DFT results

Calculations on a (001)-oriented surface of TlAt (Fm-3m, No. 225) (14.0 Å slab) with DFT (LDA) (remark: doubtful: it includes the strain energy of another functional's geometry) yield a surface energy of 0.1 J/m².

With MS-B86bl, we obtain for a (10-10)-oriented surface of Mg2Ge (P-62m, No. 189) (6.2 Å slab) (remark: doubtful: it includes the strain energy of another functional's geometry) a surface energy of 0.9 J/m².

Calculations on the (101) surface of scheelite-type ScVO4 (I41/a) (8.8 Å film) with hybrid DFT (HSE06) yield a surface energy of 0.8 J/m².

Calculations on a (001)-oriented surface of NbSn2 (I4/mmm, No. 139) (13.9 Å slab) with DFT (r2SCAN) yield a surface energy of 1.0 J/m².